First-principles data

Q: What does ωB97X-D3(BJ) give for the product complex of the gas-phase ligand exchange W((CH3)3CN)2(N(CH3)2)2 + AlH3 → WH((CH3)3CN)2(N(CH3)2) + AlH2(N(CH3)2) (S = 0)?
A: The r(W–N) of the scissile bond is 2.25 Å, the W–N Mayer BO (bond cleaved in the reaction) is 0.51, the r(Al–H) of the scissile bond is 4.07 Å, the Al–H Mayer BO (bond cleaved in the reaction) is 0.00, the r(W–H) for the bond made in the reaction is 1.73 Å and the MBO of the W–H bond that forms in the reaction is 0.94.